Calculated properties

Formula	Symmetry	Case	Theory	Remark	Result
Hf2GaSb3	P-4m2	under an applied pressure of 4.5 GPa	PBEsol	without LO-TO splitting	highest-frequency Γ mode without LO–TO splitting 218 cm⁻¹
CoPtSi4	P4/mmm	-	BLYP	-	electronic DOS in a window of about ±0.2 eV centered on the Fermi energy 0.246 states/eV per atom
ordered LiCl0.5I0.5	I-42d	biaxial ε∥ = +3%, (001) plane	PBE0	-	calculated lowest direct band-gap energy E_dir 6.124 eV
Co2NiGe2	R3m	under an applied pressure of 4 GPa	MACE-MPA-0 (machine-learned potential)	without LO-TO splitting	highest-frequency Γ mode without LO–TO splitting 266 cm⁻¹